B1 hafnium carbide by DFT-PBEsol → bulk modulus 256 GPa; vs observed: bulk modulus = 241 GPa (298 K)
AlSbSiS (space group P3m1) by PET-MAD-S 1.6+D3(BJ) (machine-learned potential) → bulk modulus 34 GPa
MgLiCuSnSe4 (space group I-4) by PET-OMAD-S (machine-learned potential) → bulk modulus 44 GPa
La₂Pt₂SbAs (space group C2/m, #12) by MACE-MPA-0 (machine-learned potential) → bulk modulus 88 GPa
CsGaAsH (space group P3m1, #156) by PET-OMAD-S (machine-learned potential) → bulk modulus 32 GPa
Ca₂MgSbBi (space group Cmc2₁, #36) by PET-OMAD-S+D3(BJ) (machine-learned potential) → bulk modulus 39 GPa
LaTiNi₂ (space group Amm2, #38) by MACE-MPA-0 (machine-learned potential) (remark: doubtful: it relaxed to a cell whose proportions differ from the given one's by over 8%) → bulk modulus 66 GPa
AuCd5 (space group P-62m) by DFT-PBEsol → bulk modulus 82 GPa
PdPbS4 (space group C2/m) by rVV10 → bulk modulus 48 GPa
RhCu₂Al (space group P4/mmm, #123) by PET-OMAD-S (machine-learned potential) → bulk modulus 170 GPa
CoIr₃Sb₄Se₄ (space group R3, #146) by SevenNet-0 (machine-learned potential) → bulk modulus 114 GPa
In3Ga2AlAs6 (space group P-4m2) by DFT-PBEsol → bulk modulus 61 GPa
Na₂YBiTe₂Se₂ (space group P2/m, #10) by DFT-PBEsol → bulk modulus 34 GPa
ZrIrCuAl (space group F4̄3m, #216) by DFT-PBEsol → bulk modulus 180 GPa
CsMg₂Hg₂As₃ (space group Pmmm, #47) by PET-OMAD-S+D3(BJ) (machine-learned potential) → bulk modulus 37 GPa
PbCd₂SSe₂ (space group P3̄m1, #164) by DFT-PBEsol → bulk modulus 68 GPa
TiTaWAl (space group F4̄3m, #216) by DFT-PBEsol → bulk modulus 191 GPa
Lu₄SnC₂Bi (space group P6̄m2, #187) by PET-OMat-S (machine-learned potential) → bulk modulus 83 GPa
KInSe₂ (space group P3̄m1, #164) by vdW-DF3-opt1 → bulk modulus 41 GPa
CuNb2O6 (space group P-1) by MACE-MPA-0 (machine-learned potential) (remark: not the ground state) → bulk modulus 94 GPa
CaNi3Zn2 (space group P6/mmm) by DFT-PBEsol → bulk modulus 117 GPa
Zr3PtS4Se2Te2 (space group P1) by PET-OMat-S+D3(BJ) (machine-learned potential) → bulk modulus 33 GPa
CoNiSn₄ (space group R3̄m, #166) by HSE12s → bulk modulus 101 GPa
VMo₇ (space group P4/mmm, #123) by DFT-PBEsol → bulk modulus 271 GPa
Sc2CS (space group R3m) by SevenNet-0 (machine-learned potential) → bulk modulus 112 GPa
Ag₂CdSiSeTe₃ (space group Cm, #8) by DFT-PBEsol → bulk modulus 48 GPa
Nb₃V₂Cr (space group Cmmm, #65) by PET-OMat-S (machine-learned potential) → bulk modulus 175 GPa
CsCl-type CoGa, pressurized to 6 GPa by PET-OMAD-S (machine-learned potential) → bulk modulus 210 GPa
RbKCaH₄ (space group I4mm, #107) by PBEsol+D3(BJ) → bulk modulus 22 GPa
Ta₂RhPd (space group P4/mmm, #123) by PET-OMat-S (machine-learned potential) → bulk modulus 209 GPa
YHfPt4Zn2 (space group P-6m2) by PET-OMat-S (machine-learned potential) → bulk modulus 138 GPa
Ti₄AlC₂Se (space group P6̄m2, #187) by DFT-PBEsol → bulk modulus 156 GPa